[GGA-PBEsol] La3RuSn, (010) film, about 7 Å thick (on the ordered crystal's own axes), with Lu for the outermost La: nearest-neighbor distance averaged over all atoms = 2.571 Å, thickness d from the bottommost to the topmost atom = 5.615 Å, separation between a replacement atom and the closest atom in the rest of the thin film = 2.656 Å